Computed values

compound & space group & theory & remark & net moment [μB/atom] \\
\hline
tetragonal NaVN$_{2}$ & I$\bar{4}$2d & r²SCAN & - & 0.00 \\
ScPtSn & P-62m & r²SCAN & - & 0.00 \\
LaIrGa2Si & I4mm & r²SCAN & - & 0.00 \\
rhombohedral Li$_{2}$OsO$_{5}$ & R32 & r²SCAN & - & 0.00 \\
cubic Pb$_{2}$ZnTeO$_{6}$ & Fm$\bar{3}$m & r2SCAN+rVV10 & - & 0.00 \\
orthorhombic CsNa$_{3}$BaO$_{3}$ & Imm2 & r²SCAN & - & 0.00 \\
SmNi4Si & Cmmm & r²SCAN & 4f moments left out & 0.00 \\
Fe3AlC & R-3m & r²SCAN & - & 0.00 \\